orthorhombic Ba3Bi4 intermetallic (Fdd2) was studied in r2SCAN+rVV10, where its distance to the next valence band equals 0.00 eV.